DFT results

crystal	space group	theory	result
Fe3CoAl4	P4/mmm	r2SCAN	Fe 3d PDOS per atom integrated over occupied states 6.9; centre of gravity of the occupied Fe 3d states with respect to the Fermi energy -2.27 eV; Co 3d PDOS per atom integrated over occupied states 8.1; centre of gravity of the occupied Co 3d states with respect to the Fermi energy -2.06 eV; Al 3p PDOS per atom integrated over occupied states 2.4; centre of gravity of the occupied Al 3p states with respect to the Fermi energy -4.16 eV
Ag2NpO4	C2/m	r2SCAN+U	Ag 4d PDOS per atom integrated over occupied states 9.7; silver 4d band centre (filled states only, valence band top at zero) -2.46 eV; Np 6d PDOS per atom integrated over occupied states 1.7; neptunium 6d band centre (filled states only, valence band top at zero) -4.18 eV; Np 5f PDOS per atom integrated over occupied states 3.6; neptunium 5f band centre (filled states only, valence band top at zero) -2.00 eV
Rb2LiAlBi2	Ibam	r2SCAN+rVV10	Rb 4p PDOS per atom integrated over occupied states 6.0; rubidium 4p band centre (filled states only, valence band top at zero) -12.17 eV; Al 3p PDOS per atom integrated over occupied states 1.9; Bi 6s PDOS per atom integrated over occupied states 1.7; bismuth 6s band centre (filled states only, valence band top at zero) -10.23 eV; Bi 6p PDOS per atom integrated over occupied states 4.2
H2Te2O3F4	Fdd2, no. 43	r2SCAN+rVV10	O 2p PDOS per atom integrated over occupied states 5.0; oxygen 2p band centre (filled states only, valence band top at zero) -2.66 eV; F 2p PDOS per atom integrated over occupied states 5.6; fluorine 2p band centre (filled states only, valence band top at zero) -2.77 eV
La2TaPt3Si4	P-4m2	r2SCAN	Pt 5d PDOS per atom integrated over occupied states 8.9; centre of gravity of the occupied Pt 5d states with respect to the Fermi energy -4.37 eV; Si 3p PDOS per atom integrated over occupied states 2.8; centre of gravity of the occupied Si 3p states with respect to the Fermi energy -3.70 eV
La2Zn15Ga2	R-3m, no. 166	r2SCAN	Ga 4s PDOS per atom integrated over occupied states 1.4; centre of gravity of the occupied Ga 4s states with respect to the Fermi energy -6.83 eV; Ga 4p PDOS per atom integrated over occupied states 3.1; centre of gravity of the occupied Ga 4p states with respect to the Fermi energy -3.90 eV
K3FeV2O8	P-3m1, no. 164	r2SCAN+U	O 2p PDOS per atom integrated over occupied states 5.0; oxygen 2p band centre (filled states only, valence band top at zero) -1.93 eV
Cs3UNp2Se6	C2/m, no. 12	r2SCAN+rVV10	Cs 5p PDOS per atom integrated over occupied states 6.0; cesium 5p band centre (filled states only, valence band top at zero) -9.99 eV; U 6d PDOS per atom integrated over occupied states 1.9; U 5f PDOS per atom integrated over occupied states 3.2; uranium 5f band centre (filled states only, valence band top at zero) -0.29 eV; Np 6d PDOS per atom integrated over occupied states 1.9
ScRuSbO6	P4_2nm, no. 102	r2SCAN	Sb 5p PDOS per atom integrated over occupied states 1.0; antimony 5p band centre (filled states only, valence band top at zero) -5.93 eV; O 2p PDOS per atom integrated over occupied states 5.0; oxygen 2p band centre (filled states only, valence band top at zero) -3.75 eV
CrGePO	P4/nmm, no. 129	r2SCAN	P 3p PDOS per atom integrated over occupied states 3.4; centre of gravity of the occupied P 3p states with respect to the Fermi energy -4.73 eV; O 2p PDOS per atom integrated over occupied states 5.1; centre of gravity of the occupied O 2p states with respect to the Fermi energy -4.98 eV
Y3Ni4Si4	Immm, no. 71	r2SCAN	Y 4d PDOS per atom integrated over occupied states 2.3; centre of gravity of the occupied Y 4d states with respect to the Fermi energy -2.75 eV; Ni 3d PDOS per atom integrated over occupied states 8.8; centre of gravity of the occupied Ni 3d states with respect to the Fermi energy -2.00 eV; Si 3p PDOS per atom integrated over occupied states 3.1; centre of gravity of the occupied Si 3p states with respect to the Fermi energy -2.99 eV
Co3Ga3Ge	R-3m, no. 166	r2SCAN	Ge 4s PDOS per atom integrated over occupied states 1.3; centre of gravity of the occupied Ge 4s states with respect to the Fermi energy -9.79 eV; Ge 4p PDOS per atom integrated over occupied states 2.8; centre of gravity of the occupied Ge 4p states with respect to the Fermi energy -4.73 eV
BeSb2F12	P1, no. 1	r2SCAN+rVV10	Sb 5s PDOS per atom integrated over occupied states 0.6; antimony 5s band centre (filled states only, valence band top at zero) -7.04 eV; Sb 5p PDOS per atom integrated over occupied states 0.8; antimony 5p band centre (filled states only, valence band top at zero) -3.66 eV; F 2p PDOS per atom integrated over occupied states 5.6; fluorine 2p band centre (filled states only, valence band top at zero) -1.74 eV
sodium zinc orthosilicate	Pc, no. 7	r2SCAN	Zn 3d PDOS per atom integrated over occupied states 9.9; zinc 3d band centre (filled states only, valence band top at zero) -3.86 eV; Si 3p PDOS per atom integrated over occupied states 0.9; silicon 3p band centre (filled states only, valence band top at zero) -3.68 eV; O 2p PDOS per atom integrated over occupied states 5.3; oxygen 2p band centre (filled states only, valence band top at zero) -2.20 eV
triamminetrichlororhodium(III)	P2_1/m, no. 11	r2SCAN+rVV10	Cl 3p PDOS per atom integrated over occupied states 5.5; chlorine 3p band centre (filled states only, valence band top at zero) -2.11 eV
Ti3MoGa	C2/m, no. 12	r2SCAN	Ti 3d PDOS per atom integrated over occupied states 2.9; centre of gravity of the occupied Ti 3d states with respect to the Fermi energy -1.39 eV; Mo 4d PDOS per atom integrated over occupied states 5.6; centre of gravity of the occupied Mo 4d states with respect to the Fermi energy -1.77 eV; Ga 4s PDOS per atom integrated over occupied states 1.2; centre of gravity of the occupied Ga 4s states with respect to the Fermi energy -6.87 eV
Ni3AuC	Pm-3m, no. 221	r2SCAN	Ni 3d PDOS per atom integrated over occupied states 8.7; centre of gravity of the occupied Ni 3d states with respect to the Fermi energy -1.84 eV; Au 5d PDOS per atom integrated over occupied states 9.7; centre of gravity of the occupied Au 5d states with respect to the Fermi energy -4.30 eV; C 2p PDOS per atom integrated over occupied states 3.5; centre of gravity of the occupied C 2p states with respect to the Fermi energy -5.42 eV
Sc2Pt2Ge3	Cmcm, no. 63	r2SCAN	Ge 4p PDOS per atom integrated over occupied states 3.1; centre of gravity of the occupied Ge 4p states with respect to the Fermi energy -4.24 eV
Sr2PtAmO6	P2_1/c, no. 14	r2SCAN	Pt 5d PDOS per atom integrated over occupied states 7.6; platinum 5d band centre (filled states only, valence band top at zero) -4.04 eV; Am 6d PDOS per atom integrated over occupied states 1.5; americium 6d band centre (filled states only, valence band top at zero) -3.89 eV; Am 5f PDOS per atom integrated over occupied states 5.9; americium 5f band centre (filled states only, valence band top at zero) -1.45 eV
Ti6MoAl	R-3m	r2SCAN	Ti 3d PDOS per atom integrated over occupied states 2.9; centre of gravity of the occupied Ti 3d states with respect to the Fermi energy -1.24 eV; Mo 4d PDOS per atom integrated over occupied states 5.5; centre of gravity of the occupied Mo 4d states with respect to the Fermi energy -1.60 eV; Al 3p PDOS per atom integrated over occupied states 2.8; centre of gravity of the occupied Al 3p states with respect to the Fermi energy -2.25 eV
YScIrZn	F-43m, no. 216	r2SCAN	Y 4d PDOS per atom integrated over occupied states 2.5; centre of gravity of the occupied Y 4d states with respect to the Fermi energy -2.47 eV; Sc 3d PDOS per atom integrated over occupied states 1.9; centre of gravity of the occupied Sc 3d states with respect to the Fermi energy -2.10 eV; Ir 5d PDOS per atom integrated over occupied states 8.1; centre of gravity of the occupied Ir 5d states with respect to the Fermi energy -2.66 eV
Ba2Pt6SnP	C2/m	r2SCAN	Sn 5p PDOS per atom integrated over occupied states 3.0; centre of gravity of the occupied Sn 5p states with respect to the Fermi energy -3.67 eV; P 3p PDOS per atom integrated over occupied states 3.6; centre of gravity of the occupied P 3p states with respect to the Fermi energy -5.38 eV
La(CN2)F	Cmcm	r2SCAN	La 5d PDOS per atom integrated over occupied states 1.1; lanthanum 5d band centre (filled states only, valence band top at zero) -4.03 eV; La 4f PDOS per atom integrated over occupied states 0.2; lanthanum 4f band centre (filled states only, valence band top at zero) -2.86 eV; C 2p PDOS per atom integrated over occupied states 1.9; carbon 2p band centre (filled states only, valence band top at zero) -5.06 eV
SnSe3	P2_1/m, no. 11	r2SCAN+rVV10	Sn 5s PDOS per atom integrated over occupied states 1.8; centre of gravity of the occupied Sn 5s states with respect to the Fermi energy -6.47 eV; Sn 5p PDOS per atom integrated over occupied states 1.9; Se 4p PDOS per atom integrated over occupied states 4.2; centre of gravity of the occupied Se 4p states with respect to the Fermi energy -3.69 eV
Co2TiGa	Fm-3m, no. 225	r2SCAN	Ga 4p PDOS per atom integrated over occupied states 2.8; centre of gravity of the occupied Ga 4p states with respect to the Fermi energy -3.75 eV
La8CuGa2	C2/m, no. 12	r2SCAN	Ga 4s PDOS per atom integrated over occupied states 1.2; centre of gravity of the occupied Ga 4s states with respect to the Fermi energy -5.87 eV; Ga 4p PDOS per atom integrated over occupied states 2.1; centre of gravity of the occupied Ga 4p states with respect to the Fermi energy -1.40 eV
LaPt5Ga2	Immm	r2SCAN	Ga 4s PDOS per atom integrated over occupied states 1.2; centre of gravity of the occupied Ga 4s states with respect to the Fermi energy -7.33 eV; Ga 4p PDOS per atom integrated over occupied states 2.2; centre of gravity of the occupied Ga 4p states with respect to the Fermi energy -4.14 eV
CuAu14In	Amm2, no. 38	r2SCAN	Cu 3d PDOS per atom integrated over occupied states 9.8; centre of gravity of the occupied Cu 3d states with respect to the Fermi energy -2.54 eV; Au 5d PDOS per atom integrated over occupied states 9.8; centre of gravity of the occupied Au 5d states with respect to the Fermi energy -4.40 eV; In 5s PDOS per atom integrated over occupied states 1.4; centre of gravity of the occupied In 5s states with respect to the Fermi energy -6.40 eV
Sc2Pd3Sn	P-3m1, no. 164	r2SCAN	Sc 3d PDOS per atom integrated over occupied states 1.7; centre of gravity of the occupied Sc 3d states with respect to the Fermi energy -2.53 eV; Pd 4d PDOS per atom integrated over occupied states 9.3; centre of gravity of the occupied Pd 4d states with respect to the Fermi energy -3.53 eV; Sn 5s PDOS per atom integrated over occupied states 1.4; centre of gravity of the occupied Sn 5s states with respect to the Fermi energy -8.10 eV
YbMnGe	Pnma	r2SCAN	Yb 5d PDOS per atom integrated over occupied states 1.9; centre of gravity of the occupied Yb 5d states with respect to the Fermi energy -3.61 eV; Yb 4f PDOS per atom integrated over occupied states 13.7; centre of gravity of the occupied Yb 4f states with respect to the Fermi energy -0.30 eV; Mn 3d PDOS per atom integrated over occupied states 5.5; centre of gravity of the occupied Mn 3d states with respect to the Fermi energy -3.44 eV
C36H26Br2N2O8	P-1, no. 2	r2SCAN+rVV10	N 2p PDOS per atom integrated over occupied states 3.5; nitrogen 2p band centre (filled states only, valence band top at zero) -6.77 eV; Br 4p PDOS per atom integrated over occupied states 5.0; bromine 4p band centre (filled states only, valence band top at zero) -2.61 eV
TlGaGeTe3	Cmcm, no. 63	r2SCAN+rVV10	Ge 4s PDOS per atom integrated over occupied states 1.9; centre of gravity of the occupied Ge 4s states with respect to the Fermi energy -7.06 eV; Ge 4p PDOS per atom integrated over occupied states 2.1; Te 5s PDOS per atom integrated over occupied states 1.7; centre of gravity of the occupied Te 5s states with respect to the Fermi energy -11.11 eV; Te 5p PDOS per atom integrated over occupied states 4.2